First-principles data

We ran MACE-MPA-0 (machine-learned potential) on Co<sub>8</sub>MoTa<sub>3</sub> [P3m1] and found that its average volume per atom is 12.6 Å3/atom.